* SiH3(NMe2) adsorbed on fluorinated bixbyite Y2O3(111), with 3.1 bridging F per nm², not dissociated, surface concentration 0.52E14 cm-2: RPBE-D3//r²SCAN+rVV10 (remark: not checked against measurements) adsorption energy E$_{ads}$ (negative = exothermic) -0.97 eV
* hcp cobalt (space group P6$_{3}$/mmc), Ge at a substitutional site (GeCo): RPBE local magnetic moment on the solute atom -0.1 Bohr magnetons, ΔM$_{tot}$ (defective minus pristine cell) -2.9 Bohr magnetons
* Al(CH$_{3}$CH(CH$_{2}$)CH$_{3}$)(acac)* → Al(acac)* + CH$_{3}$CH(CH$_{2}$)CH$_{3}$* on the Al/Sc-terminated Al$_{3}$Sc(111) surface, acac: acetylacetonate: harmonic transition-state theory on optB88-vdW//rev-vdW-DF2 (remark: the same calculation in rev-vdW-DF2 missed its lab check on barriers) log10 of the forward rate coefficient in s⁻¹ at 200 °C 0.9, log10 of the forward rate coefficient in s⁻¹ at 300 °C 3.1, log10 of the forward rate coefficient in s⁻¹ at 400 °C 4.7, common logarithm of the rate constant of the back reaction in s⁻¹ per site, at 300 °C and unit coverages 7.5
* 3C-silicon carbide (space group F$\bar{4}$3m), F substitutional on C (FC), defect charge +3, carrier-phonon scattering not included: HSE06 (partly with r²SCAN force constants) + T-matrix and Boltzmann transport (remark: the same calculation in r2SCAN missed its lab check on dopants that give free carriers; the defect's scattering is probably a little low; rough, as a distortion around the defect is nearly unstable) lattice contribution to the thermal conductivity at room temperature with 1 × 10¹⁷ defects per cm³ 538 W/m·K, lattice thermal conductivity at room temperature for a defect concentration of 1 × 10¹⁸ cm⁻³ 518 W/m·K, lattice thermal conductivity κ$_{l}$ (300 K, 1e19 defects/cm³) 429 W/m·K, lattice thermal conductivity (LTC) with 1 × 10^20 defects/cm^3 at room temperature 226 W/m·K
* non-crystalline InGaZnO$_{4}$, O atom (bonded to 2 In and 1 Zn; 3.02 Å from the defect) at interstitial H (charge -1; as a hydroxyl; nearest metals Ga at 2.5 Å, In at 2.6 Å, Zn at 2.8 Å, Zn at 2.9 Å and In at 3.1 Å): r2SCAN meta-GGA (remark: not checked against measurements; a learned potential made the glass; it may ionize in a larger cell; metals trap two of the electrons, and in HSE06 such forms are almost never as stable as charge +1; without the cell's charged background, about 0.2 eV higher per unit of positive charge; with the core hole its sign may differ) O 1s binding energy shift without final-state effects, relative to the O average in the defect-free film -0.60 eV, initial-state contribution to the O 1s binding energy shift, referenced to the same atom with no defect present -0.14 eV
* the gas-phase dissociation In(CH2tBu)Cl2⁻ → In(CH2tBu)Cl⁻ + Cl: ωB97M-V//ωB97X-D3(BJ) (remark: not checked against measurements) dissociation energy (T = 0 K) 3.47 eV
* Al2O3 on As-terminated In0.5Ga0.5As(001), As atom (bonded to 2 Ga at 2.40 to 2.50 Å and 2 In at 2.64 to 2.72 Å; 3.2 Å from the defect's centre; 4.0 Å into the In0.5Ga0.5As from the interface) at O on As's site with added H (charge +2; 3.0 Å into the In0.5Ga0.5As from the interface) in a stack: HSE06 ΔSCF (remark: atoms' shifts narrowly missed their lab check; one small model of the interface; the alloy is an ordered stand-in) As 3d BE shift vs. the same atom without the defect 0.57 eV
* substrate-free Hf$_{0.5}$Zr$_{0.5}$O$_{2}$ film with a thickness of 8 cation layers, cut parallel to the (101) plane of the polar Pca21 crystal, [001] polar axis, layer-by-layer Hf/Zr ordering, biaxial strain ε = +3%, adsorbate-free: HSE06 on r²SCAN+rVV10 geometries (remark: not checked against measurements; includes the effect of the field from its faces' net charge; it may have no barrier to the lower form; only metastable) (E$_{slab}$ − N·E$_{bulk}$)/(2A), with E$_{bulk}$ at the same strain as the slab 1.585 J/m², ΔE vs. unstrained bulk m-phase (P21/c) 610.2 meV per cation
* antipolar orthorhombic Pbca ZrO$_{2}$ with a lead cation fraction of 6.25% and a compensating oxygen-vacancy concentration of 3.12% of O sites, stress-free, Zr$_{30}$Pb$_{2}$O$_{62}$ SQS supercell, one configuration: r2SCAN meta-GGA (remark: not checked against measurements) E − E_Pca2_1 -9.8 meV per formula unit
* a-HfO$_{2}$/a-In$_{3}$GaZn$_{2}$O$_{8}$ stack, In atom (bonded to 6 O at 2.16 to 2.29 Å; 1.8 Å into the amorphous In3GaZn2O8 from the interface) in a stack: r²SCAN ΔSCF on HSE06 geometries (remark: atoms' shifts narrowly missed their lab check; one small model of the interface) In 3d CLS vs. mean BE inside a-In$_{3}$GaZn$_{2}$O$_{8}$ 0.30 eV
* CHCHCHCCH adsorbate on IrSi(011) with Si termination, indexed with axes b < a < c: r²SCAN+rVV10//rev-vdW-DF2 (remark: the same calculation in rev-vdW-DF2 missed its lab check) formation energy w.r.t. CH$_{4}$(g) + H$_{2}$(g) 6.20 eV
* tantalum trialuminide (space group I4/mmm), D022 structure, in tension along [001], other stresses relaxed: RPBE true tensile stress at 1% strain 2.45 GPa, true tensile stress at 2.5% strain 5.95 GPa, true tensile stress at 5% strain 11.2 GPa, true tensile stress at 7.5% strain 15.8 GPa, true tensile stress at 10% strain 19.6 GPa, true tensile stress at 12.5% strain 22.6 GPa
* polar orthorhombic ZrO$_{2}$ (space group Pca2_1) with 3.12% of the cations replaced by Y and 3.12% by V, stress-free, Zr$_{30}$YVO$_{64}$ SQS supercell, one configuration: r²SCAN+rVV10 mass per unit volume 5.939 g/cm³, effective polar phonon frequency ω$_{eff}$ 290 1/cm
* gaseous VCl2(NHMe), name: dichloro(methylamido)vanadium: ωB97M-V//ωB97X-D3(BJ) (remark: not checked against measurements) AEA 2.02 eV
* bare W(110), reaction Mo(CO)6 → Mo(CO)5* + CO* at a full inhibitor layer of N,N-dimethylaniline (bound by PhNMe2 → C8H10N* + ½ H2; 2.0 per nm²), less one molecule per cell,, 1.48 nm² cell, gas at 10 Pa: transition-state theory on rev-vdW-DF2//r²SCAN+rVV10 (remark: not checked against measurements; from a constrained structure, not a true saddle; other bonds change too; the product can fall back, so it assumes a further step that takes 1 s; with estimated vibrations) log10 of net reaction events per site per second at 150 °C, disregarding competing reactions 0.8, log10 of net reaction events per site per second at 250 °C, disregarding competing reactions 0.7, log10 of net reaction events per site per second at 350 °C, disregarding competing reactions 0.6
* ZrO$_{2}$ in the monoclinic P21/c structure, Si content 6.25% of cation sites, uncompensated oxygen-vacancy content 1.56% of oxygen sites, stress-free, Zr$_{30}$Si$_{2}$O$_{63}$ SQS supercell, one configuration: HSE06 on r²SCAN+rVV10 geometries (remark: not checked against measurements) calculated E$_{g}$ (counting any defect levels) 3.37 eV